Formula	Symmetry	System	Theory	Remark	Highest phonon wavenumber at q = 0 (without LO–TO splitting) [cm⁻¹]
tetragonal Ba4PBiO	#107	-	DFT-r2SCAN	without LO-TO splitting	282
tetragonal SrMgTaPt2	#119	-	DFT-PBEsol	without LO-TO splitting	306
CuAgZnSiSTe3	P1	+0.8% biaxial strain in the (001) plane	DFT-HSE06	without LO-TO splitting	442
tetragonal Ag3BiTe4	#139	-	DFT-r2SCAN	without LO-TO splitting	123
hexagonal CuYSn	#186	-	DFT-HSE06	without LO-TO splitting	197
tetragonal BaMgBiF	#129	-1% biaxial strain in the (001) plane	DFT-r2SCAN	without LO-TO splitting	275
orthorhombic Nb3B4	#71	+4.5% shear strain between [010] and [001]	DFT-r2SCAN	without LO-TO splitting	751
Li2GeSe3	Imm2	-	PET-OMAD-S (machine-learned potential)	without LO-TO splitting	370
Na3Sr3P2Sb	P-62m	-	PET-OMat-S (machine-learned potential)	without LO-TO splitting	209
rhombohedral NaScO2	#166	at 12 GPa	HISS	without LO-TO splitting	833
Lu2Si2O7	C2/m	-	DFT-r2SCAN	without LO-TO splitting	1107
tetragonal Ga4AlN5	#119	-	DFT-PBEsol	without LO-TO splitting	760